With DFT (PBE), we obtain for Cs9K3In2As6 (Pm, #6) an energy of mixing from Cs6InAs3 and K6InAs3 in the P21/m structure of 7.667 meV/atom.